DFT results

Si-I, Zn–Zn defect pair (ZnSi–ZnSi), charge -1, spin 1/2, about C2h symmetry, nucleus: Si with 4 Si at 2.33 to 2.36 Å, 2.33 Å from the atom with the most spin, mean of 4 alike / HSE06 (remark: probably depends on the cell's size; the isotropic part lacks core polarization) / isotropic HFCC of ²⁹Si 3.31 MHz / anisotropic part b of the silicon-29 hyperfine interaction (where A∥ = a + 2b) -0.77 MHz